According to PBEsol, V_{Ru}⁰ in RuNiAl2 in P4/mmm (-3% biaxial strain in the (001) plane, 32-atom supercell) has an electronic DOS in a window of about ±0.4 eV centered on the Fermi energy of 0.462 states/eV per atom.
At the PBE level, Pb2SSe in P4mm shows a volume per atom of 28.8 Å3/atom.
According to PET-OMat-S (machine-learned potential), Ta3GeSi5 in C2 has a formation energy of -0.42 eV atom⁻¹.
According to PBEsol, V_{Cl}⁰ (site 1 of 2) in ordered KCl0.8I0.2 in C2/m (30 atoms per supercell) (remark: doubtful) has a total spin magnetic moment of the cell of 1 Bohr magnetons.
At the r2SCAN level, α-PbO2-type germanium dioxide in Pbcn shows a CBM effective mass of 0.24 m_e.
At the SevenNet-l3i5 (machine-learned potential) level, V_{Se}⁰ (site 3 of 4) in ordered Ta0.25Nb0.75Se2 in P2/m (relative to the pure elements, supercell of 24 atoms) shows a defect formation enthalpy ΔH_f of 2.69 eV.
According to HSE06@PBE, a free-standing 2D crystal of ordered InBr0.5I0.5 in Amm2 (2-layer-thick film) has a computed smallest valence-to-conduction band gap at the same k-point of 2.084 eV.
At the r2SCAN+rVV10 level, a free-standing 2D crystal of yttrium monochloride (YCl) in R-3m (2-layer-thick film) shows an E_vac − E_F of 4.65 eV.